DFT results

PBEsol gives Ti2SrPbO6 (Fm-3m) a shear modulus (Hill average) of 107.2 GPa, a Young's modulus (Hill average) of 270.2 GPa, an elastic constant C11 of 330.8 GPa, an elastic constant C12 of 115.9 GPa and an elastic constant C44 of 107.1 GPa.
PBEsol gives 3C-carborundum (F-43m) (+2% uniaxial strain along [110]) a hole mass (harmonic mean over directions) of 0.491 m_e, an energy relative to the unstrained cell of 5.637 meV/atom and a uniaxial stress, positive in tension of 8.659 GPa. As measured, unstrained SiC (3C, F-43m) has a hole mass of 0.45 m_e.
mBJ gives anti-K2NiF4-type Sr4Sb2O a mean electron mass of 0.29 m_e.
MACE-MPA-0 (machine-learned potential) gives Ni3Co2Si10 (I4/mmm) a volume of 13.2 Å³/atom.
PBE predicts that B1 strontium monotelluride (+0.8% biaxial strain in the (001) plane) (remark: without LO-TO splitting) has a top optical phonon of 123 cm-1.
PBE0 predicts that zinc-blende cadmium(II) sulfide (F-43m) has a calculated band gap of 2.61 eV. As measured, it has a band gap of 2.5 eV (cubic, direct).
LDA predicts that WTiS2Te2 (P-6m2) has a volume of 20.4 Å³/atom.
PBE gives PbSnSTe (R3m) (at 0.5 GPa) a lattice constant a of 4.374 Å, a lattice constant c of 21.45 Å, a density of 6.806 g/cm³, a mean distance to the nearest neighbour of 3.019 Å, a shortest distance from Sn to its first shell of neighbours of 3.003 Å and a longest distance from Sn to its first shell of neighbours of 3.128 Å.
PBEsol gives WMo (P4/mmm) a density of 14.66 g/cm³, a mean distance to the nearest neighbour of 2.641 Å, a lattice constant a of 2.641 Å, a lattice constant c of 4.543 Å and a mean distance from the Mo site to its 12 nearest neighbours of 2.841 Å.
LDA+U predicts that a 2D sheet of ZnH2O2 has an ionization energy of 4.46 eV.
PBE+U gives manganese(IV) oxide (P4_2nm) (+1% uniaxial strain along [110]) (remark: doubtful) a mean electron mass of 0.61 m_e.
non-SCC DFTB (tight binding) gives beta-tridymite SiO2 (P63/mmc) (-2.4% uniaxial strain along [11-20]) an energy relative to the unstrained cell of 4.634 meV/atom and a uniaxial stress, positive in tension of -3.809 GPa.